DD-RSH-CAM gives a gold-on-tantalum substitution in ferroelectric lithium tantalate (space group R3c) (remark: spin-orbit coupling matters here, and is left out; less sure for a partly filled d or f shell; a charge may not be stable) an ε(2-/3-) − Ev of 3.98 eV, an Ec − ε(2-/3-) of 2.56 eV, an ε(3-/4-) − Ev of 4.22 eV and an Ec − ε(3-/4-) of 2.33 eV.
HSE06 predicts that a defect pair of a tin-on-hafnium substitution and an yttrium-on-hafnium substitution in monoclinic hafnia (charge +1, spin 1, about C1 symmetry, nucleus: O with 3 Hf at 2.03 to 2.16 Å, 2.76 Å from the atom with the most spin) has a smallest-magnitude principal value of the ¹⁷O hyperfine tensor of 0.45 MHz, a ¹⁷O principal hyperfine coupling constant (middle by magnitude) of 0.62 MHz, a largest-magnitude principal value of the ¹⁷O hyperfine tensor of -14.1 MHz and a core contribution to the ¹⁷O Fermi contact term of 4.09 MHz.
r²SCAN gives the F-43m phase of BAs with Be-for-B substitution at 6.25% of the B positions (doping level 2.3×10²¹ cm⁻³) (periodic dopants in the neutral charge state, lattice vectors of the r2SCAN-relaxed undoped host, spin-orbit effects omitted) (remark: the same calculation in HSE06 missed its lab check) a hole optical mass from rigid-band filling of the pure host to the same carrier concentration of 0.379 m0 and a rigid-band unscreened plasma energy of the pristine host at equal hole density of 2.88 eV.
DD-PBE0 on HSE06 geometries gives a defect pair of a fluorine-on-oxygen substitution and a nitrogen-on-oxygen substitution in hafnium silicate (space group I41/amd) (charge +1, spin 1/2, about Cs symmetry, nucleus: O with 1 Si at 1.63 Å and 2 Hf at 2.11 to 2.29 Å, 2.76 Å from the atom with the most spin, mean of 2 alike) a ¹⁷O hyperfine coupling (Axx + Ayy + Azz)/3 of -10.4 MHz, an A_dip(¹⁷O) (A∥ = A_iso + 2A_dip) of -4.40 MHz and a local spin population from Voronoi analysis of 0.025 electrons.
HSE06 predicts that a gadolinium-on-gallium substitution in ordered Ga0.5Al0.5Sb (space group P-4m2) (ordered phase of the alloy) has a shortest Gd–Sb bond length, q = 0 of 2.95 Å and a magnitude of the Gd displacement from its lattice site for defect charge 0 of 0.09 Å.
RPBE//r2SCAN+rVV10 gives the reaction O(g) → O(surface) on CoSi2(111) (Si/Co/Si trilayer termination) + 24.6 O/nm² (adsorbed on the bare surface) (1.10 nm² surface cell) (remark: not checked against measurements; a rebuilt layer, which a real surface needn't reach; the slab may be too thin) a mean energy change of the reaction on going from zero to this coverage of -6.41 eV.
ωB97M-V//r2SCAN+rVV10 gives the reaction In(CH3)3(g) + NH2* → NH(In(CH3)2)* + CH4(g) (exchange with a surface group; the two bonds swap partners) at a surface Ga atom on H-passivated GaN(0001), except at the reaction site (fractional H surface coverage 0.75, Ga-H at a neighbouring site, slab supercell with 1.05 nm² surface area per side) (remark: not checked against measurements; a higher saddle may lie on the way; the saddle covers only a later part of the step; the saddle covers only part of the step; the surface rearranged as it relaxed) a reverse activation energy from an intermediate of 0.77 eV.
r2SCAN + T-matrix and Boltzmann transport predicts that a bromine-on-carbon substitution in β-silicon carbide (1×10²⁰ cm⁻³ of defects in the +1 charge state, neglecting phonon-carrier scattering) (remark: this method missed its lab check on dopants that give free carriers; the defect's scattering is probably a little low; may not be converged in the phonon mesh) has a lattice thermal conductivity reduction at 300 K of 60 % and a defect-induced thermal resistivity at 300 K of 3.0 m K/kW.
r2SCAN on HSE06 geometries gives an oxygen vacancy defect in zircon-type ZrSiO4 (charge +1, spin 1/2, about Cs symmetry, nucleus: O with 1 Si at 1.61 Å and 2 Zr at 2.15 to 2.30 Å, 1.61 Å from the atom with the most spin, mean of 2 alike) (remark: this charge is never the stable one; in a test radical the isotropic part was over 25% off the all-electron value) a ¹⁷O hyperfine coupling (Axx + Ayy + Azz)/3 of -31.6 MHz and an A_dip(¹⁷O) (A∥ = A_iso + 2A_dip) of -9.34 MHz.
HSE06 on r2SCAN geometries gives a Ga atom (bonded to 4 O; 3.28 Å from the defect) at an O vacancy with one H 2.5 Å away (charge -1; as H on metal; the missing O was bonded to 3 Ga; the metals nearest to the vacant site are Ga at 1.1 Å, Ga at 1.6 Å, Ga at 2.5 Å, Ga at 3.1 Å and Ga at 3.4 Å) in amorphous Ga2O3 (remark: such values missed their lab check; a learned potential made the glass; metals trap two of the electrons) a C_Q (e²qQ/h) of ⁷¹Ga of 23.8 MHz.
RPBE on rescaled r2SCAN geometries predicts that a freestanding NW (wire axis ∥ [111], D = 0.81 nm) of OsAl (space group Pm-3m) (20-atom Al10Os10 repeat unit) (remark: partly reconstructed from the ideal cut; functionals differ widely on its moments) has a N(EF) of 0.634 states/(eV atom).
HSE06-D3(BJ) predicts that the band of the symmetric Si-O stretch of OH bonded to Si (mixed with the Si-O stretch of OH bonded to Si; one mode per cell) on amorphous SiO2 surface with 4.1 OH groups per nm² (cell area 1.5 nm²) (remark: one small patch, and a learned potential made the glass) has an average bond length for the stretching mode of 1.620 Å.
rev-vdW-DF2 gives an ordered monolayer of the carboxylic acid C7HF5O2 (R-COOH → RCOO* + H*, R = pentafluorophenyl, H* on a surface anion) on clean (111) facet of Cu2O (3.23 molecules per square nanometre, with 2 in the computational cell) (remark: not checked against measurements; a non-stoichiometric surface may be more stable; includes a rearrangement of the surface) a monolayer formation energy per molecule from the uncoated substrate and the vapor (negative values favorable) of -2.01 eV and a grafting energy per unit area from the vapour onto the ungrafted surface (negative = favourable) of -6.5 eV/nm².
rev-vdW-DF2 predicts that a parallel bilayer of GaS in AbbA AbbA stacking (at +2% biaxial strain, sites lettered from the bottom, anions in capitals) (remark: not checked against measurements) has a stacking energy relative to AbbA BccB of 68.52 meV per unit cell and an interlayer gap Δz between the interfacial atomic planes of 3.744 Å.
LAK on r2SCAN geometries predicts that an O atom (bonded to 2 In and 1 Zn; 2.80 Å from the defect) at an O vacancy holding one H (charge -1; as H on metal; the missing O was bonded to 1 In and 3 Zn; nearest metals Zn at 1.7 Å, Zn at 1.9 Å, In at 2.0 Å, Zn at 2.1 Å and Zn at 3.3 Å) in amorphous In-Ga-Zn oxide (In:Ga:Zn = 3:1:2) (remark: such values missed their lab check; a learned potential made the glass; it may ionize in a larger cell; metals trap two of the electrons, and in HSE06 such forms are almost never as stable as charge +1) has a ¹⁷O NMR quadrupolar coupling parameter C_Q of 4.70 MHz.
r2SCAN+rVV10 predicts that B3-type ZnO:La with cation-site occupancies of 4.17% La and 2.08% compensating vacancies (no applied stress, one SQS realization with cell contents Zn45La2O48) (remark: not checked against measurements) has a lattice constant a of 4.558 Å.